RPBE on rescaled r2SCAN geometries run on MoSi2 [I4/mmm], (001) cleavage with Mn replacing Mo atoms at the fracture plane, C11b-type structure, Mn coverage 2.44 nm⁻² (1 per 4 in-plane primitive cells), neutral supercell, cut across a 1.33 Å interplanar gap, both faces Si-terminated (remark: not checked against measurements; may be of another magnetic state) finished: change in the relaxed work of separation per Mn atom (its segregation energy from the crystal to the new surface, negative if it embrittles) = -0.49 eV, relative change in the relaxed work of separation (from the pure crystal's) = -4.4 %, relaxed work of separation (both faces together) = 4.16 J/m²